With HSE06, we obtain for the rhombohedral lanthanum nickel titanium oxide La<sub>2</sub>NiTiO<sub>6</sub> (11-20) surface in R-3, No. 148 (slab thickness = 11.1 Å) (remark: not the ground state) an electron affinity of 2.43 eV.